First-principles data

Crystal & System & Method & Remark & Result & expt. \\
\hline
PtSi(101) [Pnma]/La$_2$O$_3$(110) [Ia-3] interface & - & r2SCAN+rVV10 & - & d$_{min}$ (film–substrate) 1.63 Å; potential step due to the interface dipole 2.18 eV & - \\
GaN/Al$_x$Ga$_{1-x}$N (x = 0.375), strained to In$_{0.125}$Al$_{0.875}$N (0001) & - & HSE06+SOC & this method failed a lab check: barrier for holes & valence-band edge of GaN above that of Al$_{0.375}$Ga$_{0.625}$N 0.311 eV & - \\
LaAlO$_3$(110) [Pm-3m]/InGaN$_2$(100) [Pmc2$_1$] [wurtzite (11-20)] & - & r2SCAN+rVV10 with HSE06 band edges & - & valence-band edge of LaAlO$_3$ above that of InGaN$_2$ -1.53 eV; conduction-band edge of LaAlO$_3$ above that of InGaN$_2$ 1.74 eV & - \\
MgF$_2$(100) [P4$_2$/mnm]/AlF$_3$(01-12) [R-3c] interface & - & r2SCAN+rVV10 & - & work of interfacial separation 1.26 J/m^2; d$_{min}$ (film–substrate) 1.85 Å; potential step due to the interface dipole -2.00 eV & - \\
CaF$_2$(111) [Fm-3m]/monolayer WSe$_2$ interface & - & r2SCAN+rVV10 & an idealized interface; this method failed its lab check & clamped-ion interfacial 1/C 11.4 m²/F; clamped-ion EOT penalty 4.0 Å & - \\
Fddd Sc2Te3(001) on C2/m BaBiO3(10-1) & - & r2SCAN+rVV10 & - & work of interfacial separation 1.46 J/m^2; d$_{min}$ (film–substrate) 1.89 Å; potential step due to the interface dipole 0.46 eV & - \\
ZrB$_{12}$(100) [Fm-3m]/Ta(100) [Im-3m] interface & - & r2SCAN+rVV10 & - & work of interfacial separation 6.31 J/m^2; d$_{min}$ (film–substrate) 2.16 Å; ΔΦ (ZrB$_{12}$ relative to Ta) 0.90 eV & - \\
RuO2 on ZnO(10-10) & - & r2SCAN & - & energy per unit interface area 0.92 J/m^2 & - \\
(010)-oriented NiGe contact on (001)-oriented germanium, with indium substituted for germanium at the interface & 1.55×10¹⁴ per cm² & r2SCAN & an idealized interface; this method failed its lab check & E(Ge site, interior of Ge) − E(main interface site) 0.84 eV; substitutional impurity energy in the seventh atomic plane of germanium, referenced to the principal interface site 0.80 eV; E$_{rel}$ (substitutional, Ge atomic layer 3, main interface site = 0) 0.60 eV; energy change on moving the impurity from the main interface site to a substitutional site in the first germanium atomic layer 0.00 eV; solute energy measured from the principal interface site (substitutional for Ge, third NiGe atomic plane) 0.12 eV; dopant energy on the Ge sublattice deep inside NiGe, relative to the primary interface site 0.27 eV & - \\
NbNi3 on AlAs(001) & - & r2SCAN & - & energy per unit interface area 1.08 J/m^2 & - \\
LaPd$_5$/ZnO(000-1) Schottky junction & - & r2SCAN with HSE06 band edges & this method failed its lab check & electron injection barrier -0.01 eV; hole injection barrier 2.50 eV & - \\
P6/mmm NbAu2(11-20) on R-3m SnSb2Te4(0001) & - & r2SCAN+rVV10 with HSE06 band edges & this method failed a lab check: a barrier's change between two metals on one substrate & electron injection barrier -0.04 eV; hole injection barrier 0.26 eV & - \\
Na_i at the SiO$_2$/Si(001) interface (graded interface model) & 1.69×10¹⁴ per cm² & HSE06 & includes band bending; a lone dopant may differ; an idealized interface; this method failed its lab check & dopant-induced potential step at the SiO$_2$/Si interface (positive when SiO$_2$ bands rise relative to Si) -2.01 eV & - \\
ZnS(110) [F-43m]/GaP(110) [F-43m] & - & r2SCAN+rVV10 & - & valence-band edge of ZnS above that of GaP -0.89 eV & the interface of ZnS with GaP: valence band offset = 0.83 eV (GaP's edge is the higher) \\
Cr$_3$Ge/3C-SiC(110) Schottky junction & - & r2SCAN with HSE06 band edges & this method failed its lab check & electron injection barrier 0.87 eV; hole injection barrier 1.35 eV & - \\
amorphous HfMgO3 on monolayer MoTe2 & - & r2SCAN with hybrid band edges & a learned potential made the glass; this method failed its lab check & conduction-band edge of HfMgO$_3$ above that of MoTe$_2$ 2.432 eV; valence-band edge of MoTe$_2$ above that of HfMgO$_3$ 2.361 eV & - \\